LDA run on tetragonal Mo₅Si₃, at 6 GPa finished: DOS within ~0.4 eV of EF = 0.638 states/eV per atom
PBEsol run on Co2CuPtTi2Si6 (Pm) (remark: doubtful: the cells may differ in a second way, such as a distortion that only some of them made, so their differences needn't come from the stated change) finished: DOS within ~0.4 eV of EF = 0.669 states/eV per atom